Calculated properties

Cu(111)-adsorbed SiHN(C(CH3)(NCH3))(CH3); RPBE//rev-vdW-DF2 (remark: the same calculation in rev-vdW-DF2 missed its lab check); formation energy with CH4(g), NH3(g), SiH4(g) and H2(g) as reference species 5.69 eV
B2 NiAl (Pm-3m), Al on Ni's site; PBEsol (remark: not checked against measurements); triply degenerate eigenvalue of the elastic dipole tensor (> 0 for dilatation of the crystal) 7.4 eV
zinc-blende gallium(III) arsenide (No. 216), As self-interstitial, charge 0, spin 1/2, about Cs symmetry, nucleus: As with 4 Ga at 2.44 to 2.48 Å, 3.24 Å from the atom with the most spin, mean of 2 alike; r2SCAN on HSE06 geometries (remark: the isotropic part lacks core polarization; in a test radical the isotropic part was over 25% off the all-electron value); ⁷⁵As isotropic hfcc 136 MHz; axial hyperfine interaction parameter b for ⁷⁵As (where A∥ = a + 2b) 11.2 MHz
(Gd, Ta) co-doped monoclinic HfO2 (P21/c) with 6.25% Gd and 6.25% Ta on the cation sites, σ = 0, single SQS configuration, Hf28Gd2Ta2O64; r2SCAN (remark: not checked against measurements); mean high-frequency relative permittivity 4.59
amorphous In-Ga-Zn oxide (In:Ga:Zn = 2:3:1), O vacancy (charge +1; the missing O was bonded to 2 In and 1 Ga; nearest metals Ga at 1.8 Å, In at 2.5 Å, In at 2.5 Å, Zn at 2.9 Å and Ga at 3.0 Å); LAK on r2SCAN geometries (remark: not checked against measurements; a learned potential made the glass; it may ionize in a larger cell; this form is never the stable one in HSE06); standard deviation of the complete electron paramagnetic resonance line shape from hyperfine coupling to indium, gallium and hydrogen nuclei 119.3 mT; standard deviation of the full EPR spectrum due to In, Ga and H hyperfine splittings excluding the largest-contributing nucleus 45.2 mT; spin delocalization (participation ratio, fraction of the ~170-atom cell) 0.035
gaseous PtCl4, name: platinum tetrachloride; ωB97M-V//ωB97X-D3(BJ) (remark: not checked against measurements; a ground state's spin is unsure); adiabatic IE with rearrangement upon ionization 10.24 eV
wurtzite Al0.75Sc0.25N with Ga on 16.7% of the cation sites, (0001) film at 0% biaxial strain, one quasi-random Al28Sc12Ga8N48 cell; r2SCAN+rVV10 (remark: not checked against measurements); ε_11^S (static, ⊥ c) 9.34; static dielectric tensor component ε_33 at fixed strain 11.99
O vacancy in amorphous In–Zn–O with a cation ratio In:Zn of 1:2, averaged over samples, E_F at the CBM, relative to ½O2; HSE06 (relaxed in HSE06) (remark: a learned potential made the glass; not checked against measurements); E_f at the most stable site (q = +2) 1.66 eV; E_f at the most stable site (q = 0) 2.41 eV
gaseous RuO(OH)2, name: dihydroxooxoruthenium; binary-encounter-Bethe (BEB) theory on Hartree-Fock orbitals with an ωB97M-V threshold (remark: not checked against measurements; Hartree-Fock's electronic state may differ from DFT's; a ground state's spin is unsure); total electron-impact ionization cross section Q_ion(10 eV) 0.0137 Å²; total electron-impact ionization cross section Q_ion(12 eV) 0.107 Å²; total electron-impact ionization cross section Q_ion(15 eV) 0.626 Å²; total electron-impact ionization cross section Q_ion(20 eV) 2.22 Å²; total electron-impact ionization cross section Q_ion(30 eV) 5.04 Å²; total electron-impact ionization cross section Q_ion(50 eV) 7.75 Å²
methylated a-SiO2 representing SiOCH, with surface densities of 2.8 nm⁻² for Si-CH3 and 1.4 nm⁻² for OH, reaction O-H* + HfCp2Me2 → O-Hf(C5H5)2Me* + CH4 (HfCp2Me2 = bis(cyclopentadienyl)dimethylhafnium), cell footprint 1.45 nm², gas pressure set to 10 Pa; transition-state theory on r2SCAN+rVV10 (remark: this method missed its lab check on sticking probabilities; one patch of a glass that a learned potential made; the slab may have a lower form); log10 of the net turnover frequency in s⁻¹ at 150 °C, neglecting competing reactions 0.7; log10 of the net turnover frequency in s⁻¹ at 250 °C, neglecting competing reactions 0.0; log10 of the net turnover frequency in s⁻¹ at 350 °C, neglecting competing reactions -0.5; log10 of the net turnover frequency in s⁻¹ at 450 °C, neglecting competing reactions -0.8
gaseous NbOF, name: fluorooxoniobium; ωB97X-D3(BJ); ω_harm (mode 1 of 3, numbered by increasing wavenumber) 198 cm⁻¹; ω_harm (mode 2 of 3, numbered by increasing wavenumber) 640 cm⁻¹; ω_harm (mode 3 of 3, numbered by increasing wavenumber) 1050 cm⁻¹
bare CoSi2(111), ending in a Si-Co-Si trilayer, N atom (bonded to N, and to Co of the surface) of intact adsorbed N2, coverage 0.91 per nm²; PBEsol ΔSCF on r2SCAN+rVV10 geometries (remark: its lab check passed, but had no case like this); binding energy E_b of the nitrogen 1s level with respect to the Fermi energy after calibration to one experimental line 400.47 eV
cubic scandium(III) oxide, Mg at an interstitial site; r2SCAN with HSE06 band edges (remark: a lower state may be missing; the carriers may be the host's own; such peaks were too low in GaN); PL band maximum ħω_max for radiative capture of a VBM hole in charge state +1 3.61 eV
wurtzite AlN with B on 16.7% of the cation sites, (0001) film at +3% biaxial strain, one quasi-random Al40B8N48 cell; PBEsol (remark: the same calculation in HSE06 missed its lab check); theoretical E_g (counting any defect levels) 3.23 eV
reaction Rh(C2H4)2(acac)* → Rh(CH3C(O)CHC(CH2)O)(C2H4)2* + H* on Rh(111), acac: acetylacetonate; rev-vdW-DF2 (remark: this method missed its lab check; it probably has a faster way to split); activation energy from the adsorbed reactant 0.45 eV; transition-state energy relative to the gas-phase reactant -2.02 eV
W at the [0001] Σ13 (31-40) symmetric tilt grain boundary in hcp Ru, X_Ru substitutional at the GB, distance to GB plane 2.2 Å, one X atom per 0.83 nm²; r2SCAN (remark: this method missed its lab check); segregation energy from substitutional solution in bulk ruthenium (negative when the solute is bound) -0.23 eV